Calculated properties

Formula; Space group; System; Functional; Remark; Result
NiAl (CsCl structure) Σ3 (111)[1-10] STGB containing Mn substituted for Al; -; 7.04 at/nm² of solute; r2SCAN + Landauer transport; "this method missed its lab check on pure metals' clean boundaries; what a magnetic solute adds depends strongly on the functional; may not be converged"; "specific resistance of one spin channel alone (spin up) 1.65 fΩ m²; specific resistance of one spin channel alone (spin down) 4.54 fΩ m²"
fluorinated monoclinic HfO2(-111), with 18.3 F per nm²; -; one impact of a neutral 25 eV Ar atom, incident along the normal, aimed at a point 0.1 Å from the middle of the widest gap between the top atoms, on a line that passes 1.73 Å from F 1.0 Å above the top and 1.85 Å from F 0.3 Å above the top, slab at 0 K; PBEsol molecular dynamics; "not checked against measurements; one trajectory, not a mean"; "greatest depth of the Ar (below the host's highest atom, negative above it) -1.00 Å; greatest recoil energy of any of the slab's atoms 7.01 eV"
pair of neutral O and S atoms in vacuum; -; lowest state found, referenced to the free atoms; scalar-relativistic r2SCAN; not checked against measurements; "interaction energy (0.35 Å apart) 864.3 eV; interaction energy (0.4 Å apart) 615.1 eV; interaction energy (0.45 Å apart) 453.2 eV; interaction energy (0.5 Å apart) 344.6 eV; interaction energy (0.6 Å apart) 212.9 eV; interaction energy (0.7 Å apart) 123.5 eV"
gaseous FeS⁺; -; sextet, cation of: iron monosulfide; ωB97M-V//ωB97X-D3(BJ); "the quartet is spin-contaminated, so the true gap may differ much; a ground state's spin is unsure"; electronic energy of the quartet relative to the sextet 0.04 eV
bare Pt(111) slab; -; "MoCl5 adsorbed on a full inhibitor layer of acetic acid (bound by AcOH → C2H3O2* + ½ H2; 7.2 per nm²), slab cell with a surface area of 1.67 nm²"; transition-state theory on r2SCAN+rVV10; "not checked against measurements; each molecule is taken to wait as the bound ion; the adsorbed precursor is ionized, so this holds only at about one per cell; with estimated vibrations"; "Arrhenius activation energy of molecular desorption (400 °C) 1.40 eV; log10 of the prefactor of molecular desorption in s⁻¹ (400 °C) 16.8; log10 of the rate constant of molecular desorption in s⁻¹ (250 °C) 3.4; log10 of the rate constant of molecular desorption in s⁻¹ (400 °C) 6.4; log10 of the rate constant of molecular desorption in s⁻¹ (550 °C) 8.3"
β-Si3N4(0001) with 6.0 NH2 and 6.0 NH per nm²; -; reaction N-H* + ZrCl4 → N-ZrCl3* + HCl (first ligand exchange), 1.50 nm² cell; ωB97M-V//r2SCAN+rVV10 with a CCSD(T) cluster correction; "r2SCAN+rVV10 missed its lab check on barriers; a higher saddle may lie on the way"; "transition-state energy (relative to the separated reactants) -0.64 eV; reverse barrier (from an intermediate) 0.69 eV"
Si0.5Ge0.5(100), with OH on each dimer's Si and H on its Ge, on alternate sides of the row, after replacing 0.8 OH per nm² by F; -; A = 1.23 nm² per surface cell; RPBE//r2SCAN+rVV10; "one random arrangement of the alloy; r2SCAN+rVV10 missed its lab check on level shifts"; shift of the vacuum level from the unmodified surface (against the potential deep in the slab) 0.21 eV
alpha-quartz SiO2; #154; C dopant on an O site, spin magnetic moments of 1 and 2 μB in charge states +1 and 0, respectively, metastable in charge state 0; DD-r2SCAN; "one charge is never the lowest (negative U); one vibration describes it poorly; the carrier changes its orbital on the way; such barriers missed their lab check, and real ones can be far lower"; Marcus capture barrier (electron capture at charge +1) 0.12 eV